Crystal; Space group; Functional; Electronic permittivity in HSE06
CaV3O8; P21/m; HSE06, on the structure from r²SCAN+U; 10.30
Bi2FeGaO6; P1; HSE06, on the structure from r²SCAN+U; 5.14
benitoite-type BaSi4O9; -; HSE06, on the structure from r²SCAN; 2.70
InAlO3; Pnma; HSE06, on the structure from r²SCAN; 3.85